First-principles data

## TiW<sub>2</sub>SiC<sub>4</sub> (P3m1, no. 156), (0001) biaxial strain, ε = -1%
PET-MAD-S 1.6 (machine-learned potential) results
min. optical phonon freq. at Γ (imag. as negative): 62.24 cm^-1

## Sr2SeF2 (I4/mmm)
DD-PBE0 results
calculated E<sub>g</sub>^dir: 5.079 eV

## Hf<sub>2</sub>ScN<sub>3</sub> (Immm, no. 71)
PBEsol results
remark: without LO-TO splitting
highest Γ-point phonon frequency: 551 cm^-1

## InLaMgSr (P4mm, no. 99)
PBEsol results
volume per atom: 32 Å³/atom

## Nb<sub>2</sub>LiNaS<sub>4</sub> (P-3m1, no. 164)
PET-OMAD-S (machine-learned potential) results
remark: without LO-TO splitting
highest Γ-point phonon frequency: 399 cm^-1

## Al<sub>4</sub>W<sub>2</sub>La (I4/mmm, no. 139)
optB88-vdW results
mean density of states in a window of roughly ±0.2 eV centred on E<sub>F</sub>: 0.531 states/eV per atom

## RbCrF6 (R-3), -1.2% biaxial strain in the (0001) plane
PBEsol results
min. optical phonon freq. at Γ (imag. as negative): 43.23 cm^-1

## SrBi2O4 (C2/m), on the lattice of CaBi2O4
TASK results
calculated E<sub>g</sub>^dir: 3.428 eV

## SnHfS<sub>4</sub> (P3m1, no. 156), +3% axial strain in the [1-100] direction
SCAN0 results
calculated electronic band gap: 2.8 eV

## InPd<sub>3</sub>Ca<sub>2</sub> (R-3m, no. 166)
MACE-MPA-0 (machine-learned potential) results
VRH shear modulus G: 31.61 GPa
VRH Young's modulus: 82.54 GPa
c<sub>11</sub>: 117.5 GPa
c<sub>12</sub>: 34.48 GPa
c<sub>13</sub>: 50.02 GPa
c<sub>33</sub>: 138.2 GPa

## AlY<sub>2</sub>Mg (Immm, no. 71)
HSEsol results
mean density of states in a window of roughly ±0.4 eV centred on E<sub>F</sub>: 0.456 states/eV per atom

## SnZn<sub>4</sub>AuCuLa<sub>2</sub>Ge (Amm2, no. 38)
AM05 results
remark: doubtful: it includes the strain energy of another functional's geometry
formation energy from the elements: -0.5 eV atom⁻¹